DFT results

lithium plutonium oxide (Li6Pu2O7) (P-1) by r2SCAN+U → mean atomic volume 12.2 A^3/atom